Simulation summary

interstitial O near the interface of amorphous HfO2 on amorphous In2O3, 2.3 Å into the amorphous In2O3 from interface 2, bonded to 1 In + 1 O at charge +2, bonded to 3 In at charge -2 by HSE06 (remark: one site in one model; the glass itself may hold the carrier; not converged with the cell's size; this method missed its lab check; includes rebonding) -> vertical level above valence band of amorphous In2O3 (charge +2 to +1) 2.60 eV, relaxation energy after the vertical transition (charge +2 to +1) 1.54 eV, mass-weighted displacement ΔQ between the charge states (+2/+1) 6.1 amu^½ Å